Calculated properties

1. Cs₂SnP₂Se₆ (#14): HSE06 hybrid DFT length of lattice vector a 10.334 angstrom, unit-cell edge length b 13.262 angstrom, lattice parameter c 11.495 angstrom, crystallographic angle β 94.90 deg
2. chalcopyrite LiInTe2 (I-42d): HSEsol formation enthalpy -0.74 eV/atom